Calculated properties

monoclinic AlSc2GaN4 (Cm, No. 8) | MACE-MPA-0 (machine-learned potential) | formation energy from the elements -1.2 eV per atom
cubic SnNi3N (Pm-3m, No. 221), -3% biaxial strain in the (111) plane | optB88-vdW (remark: without LO-TO splitting) | highest phonon wavenumber at q = 0 (without LO–TO splitting) 502 cm⁻¹
orthorhombic Cd2Be2STe3 (Pmm2, No. 25) | HISS | theoretical electronic band gap 2.3 eV
hexagonal CSi3 (P-6m2, No. 187), +2.25% biaxial strain in the (0001) plane | PET-OMat-S (machine-learned potential) | V/N 15 Å^3/atom
orthorhombic RuZr5 (Cmmm, No. 65) | PET-OMat-S (machine-learned potential) | formation energy from the elements -0.2 eV per atom
rhombohedral Al3PtLu2 (R-3m, No. 166) | LDA | formation energy from the elements -0.8 eV per atom
orthorhombic GeSi5C6 (Pmm2, No. 25), on the lattice of SnSi5C6 | HSE | theoretical direct gap E_g,dir 2.253 eV
trigonal In2Sc3YN6 (P3m1, No. 156) | GGA-PBEsol | unit-cell edge length a 3.259 Å | unit-cell edge length c 15.82 Å | density ρ 6.133 g/cm3 | mean nearest-neighbour distance 2.282 Å
Zr2CB (P4mm) | GGA-PBEsol | V/N 13 Å^3/atom
monoclinic Ir2TaTi (Pm, No. 6) | HSE | V/N 16 Å^3/atom
W2B (I4/mcm), +4.5% uniaxial strain along [100] | GGA-PBEsol (remark: without LO-TO splitting) | highest phonon wavenumber at q = 0 (without LO–TO splitting) 574 cm⁻¹
monoclinic AlGa3N3Sb (Cm, No. 8), -2.4% biaxial strain in the (001) plane | r²SCAN | lowest zone-center optical phonon frequency (negative if imaginary) 117.4 cm⁻¹